Computed values

1. La₂NiZn (space group Amm2): SevenNet-l3i5 (machine-learned potential) (remark: doubtful: it relaxed to a cell whose proportions differ from the given one's by over 8%) shear modulus (Hill average) 5.51 GPa, Young's modulus (Hill average) 15.96 GPa, Poisson's ratio (Hill average) 0.449, longitudinal speed of sound in a polycrystal 2.992 km/s, transverse speed of sound in a polycrystal 0.912 km/s, elastic Debye temperature 105.5 K